okayamalite (Ca2B2SiO7), (100) slab, 10.6 Å slab
functional: r2SCAN
surface energy: 0.96 J/m²

hexagonal Ca5 Pb3 (10-11) surface [P6_3/mcm], 7.8 Å slab
functional: HSE06
remark: doubtful: it includes the strain energy of another functional's geometry
surface energy: 0.66 J/m²

trigonal Ga2 Mn1 Rh3 (11-20) surface [P-3m1], 8.5 Å slab
functional: PBEsol
surface energy: 1.98 J/m²

monoclinic Lu1 O4 Ta1 (001) surface [C2/m], 13.4 Å slab
functional: HSEsol+SOC
remark: doubtful: it includes the strain energy of another functional's geometry
surface energy: 1.28 J/m²

rhombohedral Co1 Ni2 Ru1 (10-10) surface [R-3m], 6.6 Å slab
functional: optPBE-vdW
remark: doubtful: it includes the strain energy of another functional's geometry
surface energy: 2.38 J/m²

orthorhombic Cu1 Pt2 (001) surface [Cmcm], 5.8 Å slab
functional: MEAM (force field)
surface energy: 2.08 J/m²

hexagonal Au1 Bi1 (10-10) surface [P6_3/mmc], 7.9 Å slab
functional: HSE06
remark: doubtful: it includes the strain energy of another functional's geometry
surface energy: 0.35 J/m²

ScRu4Sn6 [I-42m], (001) surface, 4.9 Å film
functional: SevenNet-l3i5 (machine-learned potential)
surface energy: 1.03 J/m²